Computed values

GGA-PBEsol run on Ga2O3 [R3m] finished: bulk modulus = 201 GPa; vs experiment: Ga2O3 (β, C2/m): bulk modulus 185 GPa (298 K, Voigt average of measured single-crystal stiffnesses)